r²SCAN run on O diffusion along the Σ13 (31-40)[0001] symmetric tilt grain boundary in hcp Ru (remark: this method missed its lab check) finished: segregation energy relative to the most stable site in bulk Ru (negative = favourable) = -1.84 eV